At the r²SCAN level, HfSiO₄ with a NiTi metal gate (remark: a learned potential made the glass) shows a vacuum work function of the separated metal slab of 3.441 eV and an unrelaxed work of separation of 2.289 J/m2. At the r²SCAN level, HfO₂ with a crystalline Nb₃Mo metal gate (remark: a learned potential made the glass) shows a vacuum work function of the separated metal slab of 4.461 eV and an unrelaxed work of separation of 2.743 J/m2. According to r²SCAN, Al₂O₃ with a crystalline MoNbN₂ metal gate, with 4.5 O/nm² at the interface (remark: a learned potential made the glass) has a vacuum work function of the separated metal slab of 5.766 eV. At the r²SCAN level, ZrO₂ with a largely disordered NbTl metal gate, with 2 O/nm² at the interface (remark: a learned potential made the glass) shows a vacuum work function of the separated metal slab of 4.270 eV and an unrelaxed work of separation of 2.338 J/m2.